According to HSE06, interstitial-type O defect near the boundary of non-crystalline Al2O3 on non-crystalline InGaZn4O7 (7.0 Å into the amorphous InGaZn4O7 from interface 2, bonded to 1 In + 3 Zn at charge +2, bonded to 1 Ga + 2 In + 1 Zn at charge -2) (remark: one site in one model; a metastable level; the glass itself may hold the carrier; the defect moves or rebonds away from this site; this method missed its lab check) has an E(0/-1) − EV, with EV of amorphous InGaZn4O7 of 1.95 eV, a depth of the (0/-1) defect level below the conduction band edge of amorphous InGaZn4O7 of 0.52 eV, an E(0/-1) − EV, with EV of amorphous Al2O3 of 2.25 eV and a depth of the (0/-1) defect level below the conduction band edge of amorphous Al2O3 of 3.19 eV.
According to TASK, Ga on Hf's site near the interface of amorphous HfO2 on amorphous InGaZn4O7 (6.1 Å into the amorphous HfO2 from interface 1, at a site bonded to 7 O) (remark: one site in one model; a metastable level in HSE06; the same calculation in HSE06 missed its lab check) has an E(0/-1) − EV, with EV of amorphous InGaZn4O7 of 0.31 eV.